TaMn4As4F (#82) by r²SCAN+rVV10 -> density 5.50 g/cm³, energy above competing phases 368 meV/atom, cohesive energy 4.02 eV/atom
MnTa2O6 (P42/mnm) by r²SCAN+U -> density 8.00 g/cm³, energy above competing phases 10 meV/atom [measured: MnTa2O6 (columbite, Pbcn): density = 8.02 g/cm³ (X-ray density)]
Mn2O(CN2) (#187) by r2SCAN meta-GGA -> energy of formation -0.8 eV per atom
Ca4MnO5 (#12) by r²SCAN+U -> lead of parallel spins with both orders on one structure -3.2 meV per magnetic atom, change of the lead of parallel spins for each 1% more volume 0.21 meV per magnetic atom, excess volume of parallel spins over the opposed order 0.02 %, size of the moments with parallel spins over that in the opposed order 1.00
HoMgCu2Zn2 (#44) by r2SCAN meta-GGA -> volume 16 Å³ per atom
K2MnCl3 (#12) by r²SCAN+U+rVV10 -> energy of formation -1.7 eV per atom
CuMnWTe4 (P-42c) by r2SCAN meta-GGA -> energy of formation -0.1 eV per atom
LiBiCr2O6 (#44) by r2SCAN meta-GGA -> volume 10 Å³ per atom